Computed values

zinc-blende SiGe (F-43m), (110) surface, 5.9 Å film, hydrogen-capped by PBE+D2 (remark: doubtful: it includes the strain energy of another functional's geometry) => surface energy relative to the bulk and H2 molecules 0.391 J/m²